First-principles data

Formula & Symmetry & System & Method & Result \\
\hline
Nb5Cr2 & R-3m & on the lattice of Nb5Mo2 & DFT-r2SCAN & average distance from each atom to its closest neighbor 2.697 Å; ⟨d⟩ from the Cr site to its 8 NNs 2.767 Å \\
Ge$_4$SSe$_3$ & Pm & uniaxial [010] strain of +2%, laterally clamped & r2SCAN+rVV10 & average distance from each atom to its closest neighbor 2.511 Å; minimum first-shell coordination distance d$_{min}$ of Se 2.553 Å; maximum first-shell Se–neighbour separation r$_{max}$ 2.571 Å \\
TiFeCoIn & F-43m & on the lattice of TiFeCoAl & DFT-PBEsol & average distance from each atom to its closest neighbor 2.484 Å; ⟨d⟩ from the In site to its 8 NNs 2.484 Å \\
Ga$_2$Al$_2$In$_2$Te$_5$Se & Cm & uniaxial [010] strain of +4.5%, laterally clamped & HSE06+D3 & average distance from each atom to its closest neighbor 2.621 Å; minimum first-shell coordination distance d$_{min}$ of Ga 2.427 Å; maximum first-shell Ga–neighbour separation r$_{max}$ 2.727 Å \\
AuCu2Te6 & P-31m, #162 & constrained to the Pd2AuTe6 lattice & DFT-r2SCAN & average distance from each atom to its closest neighbor 2.749 Å; ⟨d⟩ from the Cu site to its 6 NNs 2.736 Å \\
Zn$_2$Ni$_4$Sc$_3$ & C2/m & constrained to the Sc$_3$Pd$_4$Zn$_2$ lattice & DFT-r2SCAN & average distance from each atom to its closest neighbor 2.576 Å; mean first-shell distance at the Ni site 2.926 Å \\
Zn$_2$Co$_4$HfGe & P4/mmm & constrained to the HfRu$_4$Zn$_2$Ge lattice & DFT-r2SCAN & average distance from each atom to its closest neighbor 2.605 Å; ⟨d⟩ from the Co site to its 14 NNs 2.821 Å \\
TiSc$_2$Mg$_2$ & I4/mmm & +1.5% [001]/[110] shear strain & DFT-r2SCAN & average distance from each atom to its closest neighbor 3.034 Å; minimum first-shell coordination distance d$_{min}$ of Ti 3.007 Å; maximum first-shell Ti–neighbour separation r$_{max}$ 3.199 Å \\